DFT results

anatase TiO2 co-doped with 2 Zn and 4 Sb on Ti sites per 12 formula units, lowest arrangement found, stress-free, space group Cc; r²SCAN+rVV10 (remark: not checked against measurements); effective coordination number of Ti: 5.7; largest displacement of Ti from its ideal site: 0.10 Å; mean bond length of Sb: 1.966 Å; shortest bond of Sb: 1.944 Å; effective coordination number of Sb: 6; largest displacement of Sb from its ideal site: 0.03 Å
AlN(10-10) slab with a single H adsorbed on every top-layer N and a single NH2 on every top-layer Al, band of the twist of NH2 bonded to Al and Hf (mixed with the bend of NH bonded to three Al; one mode per cell) at the reacting site after the step N-H* + N-Hf(NH2)3* → (N)2Hf(NH2)2* + NH3 (earlier: HfCl4 binds at N-H and loses Cl as HCl, then NH3 replaces the grafted group's Cl with NH2, releasing HCl (three times)), 0.9 nm² cell; rev-vdW-DF2 (remark: the product may have lower forms); harmonic wavenumber: 975 cm-1
otherwise clean Si(001)-2×1, reaction SiHCl2* → SiHCl* + Cl* (decomposition of an adsorbed fragment; the group's Cl moves to a surface Si atom that is bonded to its site, and its Si atom bonds to a surface Si atom that is bonded to its site) at neighbouring atoms of two dimers in one row (Si-SiHCl2 and Si-H), 2.36 nm² cell; HSE06-D3(BJ)//r²SCAN+rVV10 (remark: r2SCAN+rVV10 missed its lab check on barriers; the reference surface isn't in its lowest form; the reference surface relaxed to a lower form); activation barrier: 1.05 eV; reverse barrier: 1.00 eV
bixbyite-phase In2O3 (111) surface after fluorination (3.4 × 10¹⁴ bridging F atoms/cm²), surface F atom (bonded to Si of the adsorbate; 0.3 Å above the adsorbate-free surface's top heavy atom) beside reacted SiMe3Cl (split into C3H9FSi (with F from the slab, with no bond to the surface) and Cl (on In)), coverage 0.56 per nm²; r²SCAN ΔSCF on r²SCAN+rVV10 geometries (remark: its lab check passed, but had no case like this; other products may be lower); core-level F 1s binding energy (from the vacuum level of the adsorbate-free surface, calibrated to one measured line): 692.14 eV